Calculated properties

r2SCAN+rVV10 predicts that Cs8Co2S6Br3 (P1) has a density ρ of 4.00 g/cc, an energy relative to the most stable decomposition products of 63 meV/atom and a cohesive energy Ec of 3.36 eV/atom.
PBE gives hexagonal CrV₃CN₃ (P6̄m2, No. 187) (without spin polarization) a density ρ of 6.27 g/cc, a cohesive energy Ec of 6.29 eV/atom and a density of states at the Fermi energy of 0.20 per eV per atom.
r2SCAN gives cubic SrYPd₆ (Fm3̄m, No. 225) a density ρ of 9.49 g/cc, a cohesive energy Ec of 4.42 eV/atom and a density of states at the Fermi energy of 0.579 per eV per atom.
PBE gives orthorhombic TmAu₃ (Pmmn, No. 59) a density ρ of 16.06 g/cc, an energy relative to the most stable decomposition products of -16 meV/atom and a density of states at the Fermi energy of 0.34 per eV per atom.